Simulation summary

With r²SCAN, we obtain for amorphous Al2O3-CaO-B2O3 (molar ratio 44.8:40:15.2) (remark: a learned potential made the glass) a dielectric constant κ (static) of 8.19.